Calculated properties

- silanol-terminated SiO2 (α-cristobalite, (101) face) with 4.9 single ≡Si–OH sites per nm², surface O atom (bonded to H and Si, and to Hf of the adsorbate; level with the adsorbate-free surface's top heavy atom) beside the adsorbed product of the step O-Hf(NEtMe)3* + MeOH → O-Hf(NEtMe)2(OMe)* + HNEtMe (earlier: Hf(NEtMe)4 binds at O-H and loses NEtMe as HNEtMe), at a coverage of 0.61/nm²: HSE06 ΔSCF on r2SCAN+rVV10 geometries (remark: its lab check passed, but had no case like this; the product may have lower forms) O 1s core-electron binding energy (CEBE) from the adsorbate-free substrate's vacuum level on a scale anchored to one measured line 538.87 eV, O 1s core-level shift with respect to the substrate line 0.92 eV
- amorphous HfO2 with 6.7 OH groups/nm², surface O atom (bonded to Hf, and to Mo of the adsorbate; accepting an H bond from O; level with the adsorbate-free surface's top heavy atom) beside reacted MoOCl4 (split into Cl3MoO (on O) and Cl (on Hf)), at a coverage of 0.84/nm²: r2SCAN ΔSCF on r2SCAN+rVV10 geometries (remark: its lab check passed, but had no case like this; one small patch, and a learned potential made the glass; other products may be lower) O 1s core-electron binding energy (CEBE) from the adsorbate-free substrate's vacuum level on a scale anchored to one measured line 535.43 eV, O 1s core-level shift with respect to the substrate line 1.08 eV, O 1s CLS in the initial-state approximation, relative to the substrate peak 1.28 eV, final-state (screening) contribution to the O 1s binding energy shift from the substrate line -0.20 eV